Calculations on CrLi<sub>2</sub>O<sub>3</sub> (Fddd, #70) with harmonic phonons (r2SCAN+U, with PBEsol+U's Born charges) yield a lowest optical phonon frequency at Γ from r2SCAN+U (negative if imaginary) of 94 1/cm, a r²SCAN+U mean phonon frequency ⟨ω⟩ of 404 1/cm, a zero-point energy (r2SCAN+U) of 75.1 meV per atom and a phonon ω<sub>max</sub> (r2SCAN+U) of 747 1/cm.